Calculated properties

Q: What does DFT (PBEsol) give for the (100) facet of In₄AlPSb₄ [Imm2] (t_film = 8.9 Å)?
A: The theoretical band gap is 0.82 eV.

Q: What does HSE06 hybrid DFT give for AgCd₂GaS₂Se₂ [Cm]?
A: The theoretical widest gap near the Fermi level is 0.982 eV and the theoretical gap between filled and empty levels is 0.982 eV.

Task: estimate the DFT (PBEsol) result for Al substituting for Ni in CaNi4Ga8 [C2/m] (1 in 8).
Answer: density of states within about 0.4 eV of the Fermi level 0.335 states/eV per atom

Task: estimate the DFT (PBEsol) result for the (001) surface of ScNb2O6 [P21/c] (11.3 Å film).
Answer: surface energy 0.91 J/m²